DFT results

At the r2SCAN meta-GGA level, Sr$_4$BiSbBr$_2$ (space group #11) (2 + 2 superlattice) shows a ΔH$_f$ of -1.70 eV per atom.
According to DFT (PBEsol), KGdS$_2$ (space group #166) has a ΔH$_f$ of -1.92 eV per atom.
At the r2SCAN meta-GGA level, PdCuTe$_4$ (space group #10) shows a ΔH$_f$ of -0.17 eV per atom.
At the HSE06 hybrid DFT level, Na2Sr2ZnHgBi2 (space group P-4m2) (3 + 3 superlattice) shows a ΔH$_f$ of -0.57 eV per atom.
At the HSE06+D3(BJ) level, GeBiSe (space group #12) (remark: doubtful: it includes the strain energy of another functional's geometry) shows a ΔH$_f$ of -0.06 eV per atom.
According to PET-OMat-S (machine-learned potential), FeNi$_5$ (space group #65) has a ΔH$_f$ of -0.06 eV per atom.
According to r2SCAN meta-GGA, Cs$_2$RuI$_6$ (space group #225) (remark: doubtful: it includes the strain energy of another functional's geometry) has a ΔH$_f$ of -1.04 eV per atom.
At the r2SCAN+D4 level, AlGaSe3 (space group Pmm2) (2 + 2 superlattice) shows a ΔH$_f$ of -0.84 eV per atom.
According to mBEEF, Y$_4$Zn$_2$MgAl (space group #123) (2 + 2 superlattice) (remark: doubtful: it includes the strain energy of another functional's geometry) has a ΔH$_f$ of -0.35 eV per atom.
At the SevenNet-l3i5 (machine-learned potential) level, HfTiIr$_2$ (space group #47) (3 + 3 superlattice) shows a ΔH$_f$ of -0.88 eV per atom.
According to PET-MAD-S 1.6 (machine-learned potential), YCu$_3$AsP (space group #156) (1 + 1 superlattice) has a ΔH$_f$ of -0.61 eV per atom.
According to DFT (PBEsol), LiRuNiGa (space group #216) has a ΔH$_f$ of -0.14 eV per atom.